{"compound": "MgAlInSe4", "space_group": "Imma", "method": "HSE", "atomic volume [Å3/atom]": 24.0}
{"compound": "ZrAl2Ge", "space_group": "I4/mmm", "method": "GGA-PBEsol", "Debye temperature ΘD from the average sound velocity [K]": 477.6}
{"compound": "Pd7Li", "space_group": "Fm-3m", "system": "fixed Pd7Ni cell", "method": "GGA-PBEsol", "remark": "without LO-TO splitting", "ω_max(Γ) [cm^-1]": 349}
{"compound": "LaRh2Cu4", "space_group": "I4/mmm", "method": "HSE", "near-Fermi-level density of states (DOS, window half-width ≈ 0.2 eV) [states/eV per atom]": 0.664}
{"compound": "Sn2SiC3", "space_group": "Imm2", "method": "DFT-LDA", "formation energy [eV/atom]": 0.47}
{"compound": "Na2AsF5", "space_group": "I4mm", "method": "GGA-PBEsol", "atomic volume [Å3/atom]": 13.8}
{"compound": "AuAlSe2", "space_group": "C2/c", "method": "WC", "remark": "doubtful: it includes the strain energy of another functional's geometry", "formation energy [eV/atom]": -0.48}
{"compound": "CrB-type SrSi", "method": "WC", "remark": "doubtful", "average Fermi velocity [10⁵ m/s]": 3.743}
{"compound": "Be2Hg2STe3", "space_group": "Pmm2", "system": "-3% biaxial strain in (001), no Poisson relaxation", "method": "GGA-PBEsol", "computed bandgap energy [eV]": 0.26}
{"compound": "AgCNS", "space_group": "C2/c", "system": "+4.5% shear strain between [010] and [100]", "method": "DFT-LDA", "energy relative to the unstrained structure [meV atom⁻¹]": 2.655, "shearing stress [GPa]": 1.174}
{"compound": "RbKSb2S4", "space_group": "C2", "system": "+0.8% biaxial strain parallel to (001)", "method": "HSE", "wavenumber of the lowest-lying optical phonon at the Brillouin zone centre (negative if imaginary) [cm^-1]": 41.91}
{"compound": "BaCdPH", "space_group": "P63mc", "method": "GGA-PBEsol", "bulk modulus [GPa]": 50}